Calculated properties

ordered Ga0.25Al0.75N in P3m1, no. 156 (at 20 GPa) was studied in DFT (r2SCAN), where its cell parameter a equals 3.045 angstrom, its unit-cell edge length c equals 9.779 angstrom, its ρ_calc equals 4.371 g cm⁻³, its average nearest-neighbor distance ⟨d_NN⟩ equals 1.848 angstrom, its shortest Ga–neighbor distance in the first coordination shell equals 1.875 angstrom and its maximum first-shell Ga–neighbour separation r_max equals 1.915 angstrom.
Within B3PW91, Al2CaMg2Se6 in P1, no. 1 (remark: doubtful: the cell and its end members may not have kept one structure) is found to have an enthalpy of mixing ΔH_mix from the R3 end members Mg3Al2Se6 and Ca3Al2Se6 of 14.05 meV atom⁻¹.
Within DFT (r2SCAN), Ga in R-3m (at 1 GPa) is found to have a cell parameter a of 6.957 angstrom, a ρ_calc of 5.441 g cm⁻³, an average nearest-neighbor distance ⟨d_NN⟩ of 2.504 angstrom, a shortest Ga–neighbor distance in the first coordination shell of 2.395 angstrom, a maximum first-shell Ga–neighbour separation r_max of 2.667 angstrom and a relative volume variation of -1.793 %. Measurements on Ga (face-centred orthorhombic, Cmce) at ambient pressure find a density of 5.91 g/cm³ (293 K).
Within DFT-PBEsol, KCuSe in P63/mmc is found to have a calculated band gap of 0.21 eV.
CdS3SeZn3 in R3m, no. 160 was studied in Stillinger-Weber (force field), where its bulk modulus B_0 equals 79 GPa.
Within PBEsol+DMFT, AlPd3 in R-3m, no. 166 is found to have a calculated band gap of 0.00 eV.
C2CoLu in Amm2, no. 38 (+1.5% shear strain between [001] and [010]) was studied in DFT (LDA), where its electronic density of states near the Fermi level (within about 0.2 eV) equals 0.397 states/eV per atom.
Within DD-PBE0, CsGaS2 in C2, no. 5 (on the lattice of CsGaSe2) is found to have a calculated smallest direct gap of 5.171 eV.
Within hybrid DFT (HSE06), HfB in P21/m is found to have a calculated band gap of 0.00 eV. Experimentally, HfB (phase not stated) has a band gap of 0 eV (a metal, no gap).
Within DFT (r2SCAN), Mo2P4TaTi in Amm2, no. 38 is found to have an atomic volume of 15.0 Å^3/atom.
O4SiZr in F-43m, no. 216 (on the lattice of TiSiO4) was studied in v2-sregTM, where its calculated smallest direct gap equals 4.894 eV.
Within WC, HfVAl in P4/nmm is found to have an electronic density of states near the Fermi level (within about 0.2 eV) of 0.892 states/eV per atom.
CdHgMg2Se4 in I-4, no. 82 was studied in DFT-PBEsol (remark: doubtful), where its average electronic part of the relative permittivity equals 6.709 and its direction-averaged n(0) equals 2.590.
Co4NbNi in F-43m, no. 216 was studied in WC, where its magnetic moment equals 0.62 Bohr magnetons per atom.
Within DD-r²SCANH, Na2SbScTe4 in P2/m, no. 10 is found to have a calculated band gap of 1.59 eV.
Within PET-OMat-S (machine-learned potential), CuPd2Sc in P4/mmm, no. 123 is found to have a G_Hill of 55.97 GPa, a VRH Young's modulus of 147.7 GPa, a C11 of 184.4 GPa, a C12 of 111.6 GPa, a C13 of 108.5 GPa and a C33 of 204.5 GPa.